Calculated properties

DD-RSH-CAM gives the point defect Ag_Zn in orthorhombic MgZnO2 (space group Pmc2_1) (ordered alloy) (remark: this method missed its lab check on levels) a full width at half maximum of the emission band at room temperature for hole capture at charge -1 of 0.60 eV. r2SCAN meta-GGA gives an In atom (neighbours O at 2.03, 2.07, 2.12, 2.15 and 2.16 Å; nearest metal In at 3.14 Å; 4.92 Å from the defect) at an O vacancy with one H 3.2 Å away (charge 0; as H on metal; the missing O was bonded to 2 Ga and 1 Zn; the metals nearest to the vacant site are Ga at 1.8 Å, In at 1.9 Å, Zn at 1.9 Å, Ga at 3.2 Å and Ga at 3.3 Å) in amorphous 2:1:1 indium-gallium-zinc oxide (remark: a learned potential made the glass; this form is never the stable one in HSE06) a s-orbital spin population in the atom's PAW sphere of 0.003 electrons, a p component of the local spin magnetization in the PAW sphere of 0.001 electrons and an atomic d spin population ρ_d within the PAW radius of 0.001 electrons. r2SCAN meta-GGA predicts that Nb migration by the vacancy mechanism in TiB2 (space group P6/mmm) (on Ti's site, paired with a vacancy of Ti) (remark: not checked against measurements; activation energies built on it missed their lab check) has a barrier to migration parallel to the (001) plane of 7.35 eV, an E_m (3D), upper bound of 10.63 eV and a highest transition-state energy among the impurity hops, referenced to the ground-state impurity–vacancy complex of 7.35 eV. B2GP-PLYP-D3(BJ)//ωB97X-D3(BJ) predicts that gaseous Cu(acac)(py) (name: (acetylacetonato)(pyridine)copper) (remark: not checked against measurements) has an adiabatic electron affinity of 0.29 eV and a VDE of the anion of 0.43 eV. LAK on r²SCAN geometries predicts that an O atom (bonded to 2 Ga and 1 Zn; 3.35 Å from the defect) at interstitial H (charge +1; as a hydroxyl; nearest metals Ga at 2.5 Å, Ga at 2.6 Å, Ga at 2.7 Å, Zn at 2.9 Å and Ga at 2.9 Å) in amorphous gallium-zinc oxide (2:1 Ga:Zn) (remark: such values missed their lab check; a learned potential made the glass; includes a lasting rearrangement of the glass) has a ¹⁷O quadrupole coupling C_Q (eQV_zz/h) of 4.88 MHz. rev-vdW-DF2//r²SCAN+rVV10 gives the etch step (*O)2SiF2 + CF3(g) → (*O)SiF2• + *OCF3 (CF3• breaking the Si-O back bond, from the O side; once the site has reacted with 1 HF) on (101) surface of α-cristobalite SiO2 with 4.9 fluorine atoms per square nanometer (1.63 nm² slab model) (remark: r2SCAN+rVV10 missed its lab check on barriers; a lower path may exist; other bonds change too; semilocal DFT tends to lower or remove radicals' barriers) an E_a (from the adsorbed state) of 2.46 eV, an energy of the transition state with respect to the infinitely separated reactants of 2.30 eV, a reverse barrier height of 2.32 eV and an overall energy barrier (largest rise from any state to a later one) of 2.46 eV. TASK on r²SCAN geometries predicts that Br-doped CdTe (F-43m, 9.0×10²⁰ cm⁻³, 6.25% of Te sites substituted) (non-SOC calculation, ordered array of charge-neutral dopants, undoped r2SCAN+rVV10 cell parameters) (remark: the same calculation in HSE06 missed its lab check; the Fermi level is uncertain; the sampled k-points may miss some valleys) has an E_F − E_VBM of 2.904 eV and a blue shift of the absorption edge of 1.045 eV. rev-vdW-DF2 gives the reaction Cu(dmap)2* → Cu(dmap)* + dmap* on Al-terminated θ-CuAl2(001) precovered with 5.5 C2H5 per nm² (1.83 nm² cell, dmap: 1-dimethylamino-2-propoxide) (remark: the surface itself rearranges; the layer rearranges into a higher form than its reference, and a lower one may exist) a Cu-O bond length in the transition state (breaking bond) of 3.22 Å, a ν_imag of the transition state (magnitude, slab frozen) of 29 cm^-1, a net adsorbate charge at the transition state from Bader analysis of -2.08 e and an E_ZPE(TS) − E_ZPE(IS) of 0.01 eV. HSE06 on r²SCAN geometries gives an O atom (bonded to 2 In and 1 Ga; 2.85 Å from the defect) at an O vacancy holding one H (charge +1; as H on metal; the missing O was bonded to 3 In and 1 Ga; nearest metals Ga at 1.9 Å, In at 2.3 Å, In at 2.5 Å, In at 2.8 Å and In at 3.5 Å) in amorphous 10:1:1 indium-gallium-zinc oxide (remark: such values missed their lab check; a learned potential made the glass) a ¹⁷O quadrupole coupling C_Q (eQV_zz/h) of 5.32 MHz. r2SCAN meta-GGA gives a Zn atom (bonded to 4 O at 1.96 to 2.14 Å) in amorphous gallium-zinc oxide (1:5 Ga:Zn) (melt-quench model no. 7, without defects) (remark: such values missed their lab check; a learned potential made the glass; the sign means little, as η is near 1) a ⁶⁷Zn quadrupole coupling constant (C_Q) of 21.4 MHz and a η_Q of 0.98. r²SCAN+rVV10 predicts that the etch step (*Ge)2(*GeH)GeBr + H2O(g) → (*Ge)2GeBr(OH) + *GeH2 (H2O breaking the Ge-Ge dimer bond) on H-terminated Ge(100)-(2×1) (one H per dimer atom) (1.28 nm² slab model) has a newly formed Ge–O bond distance in the product state of 1.80 Å and a newly formed Ge–H bond distance in the product state of 1.53 Å. r²SCAN+rVV10 gives a surface O atom (bonded to 4 Mg, and to Si of the adsorbate; 0.7 Å above the adsorbate-free surface's top heavy atom) beside the adsorbed product of the step Si2Cl6 → SiCl3* + SiCl3* (SiCl3 = trichlorosilyl) on pristine MgO(100) (surface coverage 0.71 nm⁻²) (remark: the product may have lower forms) a smallest bond length d(O–Mg) of 2.26 Å, a maximum O–Mg bond length of 2.42 Å and an interatomic distance of the O-Si bond (substrate to adsorbate) of 1.62 Å. r²SCAN ΔSCF on r²SCAN+rVV10 geometries predicts that a C atom (in C8H12Pt; bonded to 3 C) of reacted Pt(MeCp)Me3 (split into C9H15Pt (on N and Si) and H (on N)) on bare (0001) β-Si3N4 (surface coverage 0.67 nm⁻²) (remark: its lab check passed, but had no case like this; the surface is metastable, as it has a lower form; other products may be lower; less sure, as electrons probably drifted into a level that the hole pulls down) has a C 1s core-level binding energy (CLBE, from the surface's pre-adsorption vacuum level, aligned to one measured peak) of 290.60 eV. DD-RSH-CAM gives Pt on Cd's site in wurtzite CdSe (space group P63mc) a ZPL position for electron capture by a center of charge +1 of 1.39 eV, a Franck–Condon shift for electron capture at charge +1 of 0.34 eV, an avg. phonon energy (e⁻ capture at q = +1) of 18 meV, a lower limit of the Huang-Rhys parameter for electron capture at q = +1 of 18.8, a classical barrier for nonradiative electron capture in the +1 charge state of 0.82 eV and a luminescence band maximum for radiative capture of an electron by the defect with charge +1 of 1.05 eV. RPBE//rev-vdW-DF2 predicts that MoF5 on Si-terminated tetragonal MoSi2(112) in the presence of preadsorbed fluorine (14.5 × 10¹⁴ atoms/cm²) (lateral cell area: 1.24 nm²) (remark: the same calculation in rev-vdW-DF2 missed its lab check on clean surfaces; the surface itself rearranges; the layer rearranges into a lower form than its reference; an adsorbed state may be short-lived; it may split as it lands; the layer has a lower arrangement that the search missed; may include a further rebuilding of the surface) has an adsorption energy, with more negative values meaning stronger binding of 0.09 eV. DFT (PBEsol) predicts that Sn4 cluster adsorbed on the bare WC(0001) surface with W termination (no reaction with the surface) (remark: the same calculation in r2SCAN+rVV10 missed its lab check; a larger cell may hold a lower, longer shape) has a ΔE(upright or heaped − flat-lying) of 1.58 eV. HSE06 hybrid DFT gives N_O near the a-SiO2/a-InGaZnO4 interface (layer: amorphous InGaZnO4, distance from interface 1: 0.8 Å, bonded atoms: 1 Ga + 1 In + 1 Si) (remark: one site in one model) a spin-only total magnetic moment of the supercell, charge state -1 of 0.00 μB, a closest-neighbor bond length of the N atom, to Si, charge state -1 of 1.691 Å and an intrinsic atomic orbital charge, N atom, q = -1 of -1.08 e. optB88-vdW//rev-vdW-DF2 gives BH3* → BH2* + H* on Ir(211) already carrying 3.7 × 10¹⁴ B adatoms/cm² (lateral cell area: 1.09 nm²) (remark: not checked against measurements; a bond is so stretched that an adsorbate may be little more than its pieces; an adsorbed state may be short-lived) a ΔE_r (each adsorbed species calculated separately) of 0.13 eV. RPBE//rev-vdW-DF2 predicts that the reaction HCOOH* → COOH* + H* on Ru(10-15) precovered with 1.8 (EtCp) per nm² (1.69 nm² cell) (remark: an adsorbed state may be short-lived; the saddle is mainly another motion than the bond's breaking) has a forward activation barrier from the adsorbed reactant of 0.09 eV. r²SCAN-D4//ωB97X-D3(BJ) predicts that the gas-phase ion-pair formation e⁻ + Y(iPr)Cl2 → Y(iPr)Cl⁺ + Cl⁻ + e⁻ (remark: not checked against measurements) has a 0 K thermochemical limit for the reaction of 7.37 eV. RPBE//rev-vdW-DF2 gives Co(acac)2 adsorbed on Si-terminated CoSi2(111) precovered with 5.4 Cl per nm² (1.49 nm² cell, acac: acetylacetonate) (remark: the same calculation in rev-vdW-DF2 missed its lab check on clean surfaces; it binds differently on the clean surface) an adsorption energy relative to that on the clean surface (positive = destabilized) of -0.62 eV. LC-ωPBE-D3(BJ)/SMD//B3LYP-D4 gives hydrolysis of the Si–O bond in the SiO2 cluster model SiF3-OSiH3 by H2O in aqueous solution (in neat water with 4 additional explicit waters, associative route) (remark: this method missed its lab check; in ωB97M-V/SMD it lies below a neighboring minimum, so is no barrier from that side) a ΔG of TS2 vs. separated reactants (H transfer, 25 °C) of 7.4 kJ/mol. DFT-LDA gives P42/nmc Hf0.5Zr0.5O2 containing 6.25 cation% Gd, 3.12 cation% Si and compensating vacancies on 1.56% of O sites (fully relaxed Zr15Hf14Gd2SiO63 supercell, one special quasi-random structure) (remark: not checked against measurements) a one third of the trace of the optical dielectric tensor of 5.27. DD-r²SCAN predicts that the point defect Ta_i in alpha-Al2O3 (space group R-3c) (N↑ − N↓ equivalent to 2 μB at q = -1 and 1 μB at q = -2, higher-lying local minimum at q = -2) (remark: one charge is never the lowest (negative U); the spin is unsure) has a mass-weighted atomic displacement between the relaxed -1 and -2 charge states of 1.67 amu^½ Å and a maximum ionic displacement between the -1 and -2 charge states of 0.13 Å.